Calculated properties

An atomically thin sheet of PtSSe (fixed SnSSe cell) was studied in rSCAN, where its computed band gap equals 1.47 eV.